DFT results

PtRu2Hf3 (space group P4/mmm), lattice parameters set to Hf3Ru2Ni values / SOGGA / average DOS within approximately ±0.2 eV of the Fermi level: 0.633 states/eV per atom
ordered Sn0.5Si0.5O2 (space group Cmmm) / r2SCAN meta-GGA / length of lattice vector a: 6.254 Å / b: 6.426 Å / c lattice constant: 2.950 Å / density: 5.903 g/cm³ / mean nearest-neighbour (NN) spacing: 1.834 Å / shortest Sn nearest-neighbour distance: 2.016 Å